Computed values

According to DFT-r2SCAN, Zr2Fe2Zn (space group Immm) (remark: metallic, and in good metals electrons carry most of the heat) has a bulk modulus divided by modulus of rigidity of 2.51, a longitudinal wave speed c_L of 4.98 km s⁻¹, a transverse elastic wave velocity v_t of 2.54 km s⁻¹, an average sound velocity of 2.85 km s⁻¹, a Debye temperature (Θ_D) of 333 K and a theoretical minimum κ_L of 0.86 W/(m K).

At the DFT-r2SCAN level, Mg8Pt2In (space group C2/m) (remark: metallic, and in good metals electrons carry most of the heat) shows a bulk modulus divided by modulus of rigidity of 3.32, a longitudinal wave speed c_L of 3.77 km s⁻¹, a transverse elastic wave velocity v_t of 1.75 km s⁻¹, an average sound velocity of 1.97 km s⁻¹, a Debye temperature (Θ_D) of 212 K and a theoretical minimum κ_L of 0.53 W/(m K).

At the DFT-r2SCAN level, SrTi₄As₆O₂₄ (space group No. 148) shows a bulk modulus divided by modulus of rigidity of 1.35, a longitudinal wave speed c_L of 5.62 km s⁻¹, a transverse elastic wave velocity v_t of 3.43 km s⁻¹, an average sound velocity of 3.79 km s⁻¹, a Debye temperature (Θ_D) of 467 K and a theoretical minimum κ_L of 1.2 W/(m K).

According to r2SCAN+rVV10, Sr2Ag2SbP (space group P-6m2) has a bulk modulus divided by modulus of rigidity of 1.63, a longitudinal wave speed c_L of 4.15 km s⁻¹, a transverse elastic wave velocity v_t of 2.41 km s⁻¹, an average sound velocity of 2.67 km s⁻¹, a Debye temperature (Θ_D) of 270 K and a theoretical minimum κ_L of 0.57 W/(m K).